| crystal | space group | theory | electron mass in the lightest direction [m_e] | electron density of states mass [m_e] | effective density of conduction states at 300 K [per cm³] | hole mass [m_e] | hole mass in the lightest direction [m_e] | hole mass in the heaviest direction [m_e] |
|---|---|---|---|---|---|---|---|---|
| MgV4O8 | Cm | HSE06 | 1.5 | 2.4 | 9.6e+19 | 9.5 | 6.4 | 25 |
| YFe2O4 (yttrium iron oxide) | C2/m, no. 12 | HSE06 | 1.3 | 8.9 | 6.6e+20 | 22 | 16 | 47 |